Calculated properties

[PBEsol] Ni5Ge3 (No. 15): electronic density of states near the Fermi level (within about 0.4 eV) = 0.526 states/eV per atom
[RPBE] IrAl5 (R-3c), +0.8% biaxial strain in the (0001) plane: electronic density of states near the Fermi level (within about 0.4 eV) = 0.441 states/eV per atom, elastic strain energy = 1.380 meV per atom, avg. in-plane stress (+ = tension) = 1.778 GPa
[WC] Sn3Si5 (No. 6): electronic density of states near the Fermi level (within about 0.4 eV) = 0.175 states/eV per atom
[optB88-vdW] PbSiGe2 (No. 156): electronic density of states near the Fermi level (within about 0.4 eV) = 0.177 states/eV per atom
[RPBE] FeSi2 (No. 69), on the lattice of FeGe2: electronic density of states near the Fermi level (within about 0.4 eV) = 0.406 states/eV per atom, maximum spin magnetic moment on a single atom = 1.323 Bohr magnetons
[LDA] SnGe7Pb4 (No. 8): electronic density of states near the Fermi level (within about 0.4 eV) = 0.161 states/eV per atom
[r²SCAN+D3(BJ)] WTe2 (Pmn21), +1.5% shear strain between [010] and [100]: electronic density of states near the Fermi level (within about 0.4 eV) = 0.245 states/eV per atom
[revTPSS] IrRu3O8 (No. 12): electronic density of states near the Fermi level (within about 0.4 eV) = 0.506 states/eV per atom
[r2SCAN] Sn6SiC5 (Cm), at 6 GPa: electronic density of states near the Fermi level (within about 0.4 eV) = 0.238 states/eV per atom
[AM05] CuInO (No. 67) (remark: doubtful: the average over energy may be far from the value at the Fermi level itself, and can even change the other way): electronic density of states near the Fermi level (within about 0.4 eV) = 0.204 states/eV per atom
[PBEsol] CrTiN2 (No. 164): electronic density of states near the Fermi level (within about 0.4 eV) = 0.613 states/eV per atom, spin polarization around the Fermi energy = 33.04 %, maximum spin magnetic moment on a single atom = 2.282 Bohr magnetons
[PBE] CdNiPd2 (No. 25), spins ferromagnetic (remark: doubtful): electronic density of states near the Fermi level (within about 0.4 eV) = 0.920 states/eV per atom, spin polarization around the Fermi energy = -27.21 %